First-principles data

Q: What does DD-PBE0 on HSE06 geometries give for the N self-interstitial neighboring Al-site Ge in wurtzite aluminum nitride [P6_3mc, #186] (charge +1, spin 1/2, about Cs symmetry, nucleus: Al with 4 N at 1.84 to 1.88 Å, 2.54 Å from the atom with the most spin, mean of 2 alike) (remark: the isotropic part lacks core polarization)?
A: The ²⁷Al isotropic hyperfine coupling constant is 56.0 MHz and the b(²⁷Al) = (A∥ − A_iso)/2 is 8.45 MHz.

Task: estimate the PBEsol on HSE06 geometries result for Al-site Mo in alpha-alumina (charge +1, spin 1, about C1 symmetry, nucleus: Al with 6 O at 1.85 to 1.97 Å, 3.29 Å from the atom with the most spin) (remark: the isotropic part lacks core polarization).
Answer: ²⁷Al isotropic hyperfine coupling constant 10.0 MHz and b(²⁷Al) = (A∥ − A_iso)/2 0.94 MHz